crystal, symmetry, system, theory, mean atomic volume [Å³/atom]
NbWS3Se, #156, +2% biaxial strain parallel to (0001), GFN1-xTB (tight binding), 18
Co10Rh5Ni, #6, -, PBEsol, 12
Zr3CN2, P-3m1, -, PBEsol, 12
Pr2NiTiO6, #225, -, PBEsol, 11
SrVSb2, I4/mmm, -0.5% biaxial strain in the (110) plane, MACE-MPA-0 (machine-learned potential), 28
CuZnH3, #221, at p = 6 GPa, PBEsol, 8
TiSiC2, #156, -1% biaxial strain parallel to (0001), MACE-MPA-0 (machine-learned potential), 12
NbWSi4, #12, uniaxial strain ε = +0.75% along [010], PBE, 14